Computed values

Task: estimate the hybrid DFT (HSE06) result for Si<sub>7</sub>C (space group No. 25) (under uniaxial strain of -2.4% in the [010] direction).
Answer: computed band gap 0.21 eV

Q: What does PBE0 give for AgAlCl4 (space group I-4)?
A: The computed band gap is 6.06 eV.